{"formula": "an N dangling bond (backed by three Ga) with added OH near the interface of Si3N4 on the polar faces of GaN", "case": "1.0 Å into the GaN from interface 2, the N face, (000-1), of GaN against Si3N4", "xc": "DFT-HSE06", "remark": "one site in one model; shallow levels aren't counted; a lower structure may be missing; a nearby site is lower; a lower state of another sort isn't counted; its depth differs with its charge", "stable charge with the Fermi level at the VBM of GaN [e]": 1, "stable charge with the Fermi level at the CBM of GaN [e]": 0.00}
{"formula": "nitrogen vacancy near the interface of (0001)-oriented GaN with Al2SiO5", "case": "interface 2: N-polar GaN(000-1) against Al2SiO5, site 6.2 Å into GaN with 4 Ga neighbours", "xc": "TASK", "remark": "one site in one model; shallow levels aren't counted", "stable charge with the Fermi level at the VBM of GaN [e]": 1, "stable charge with the Fermi level at the CBM of GaN [e]": -1}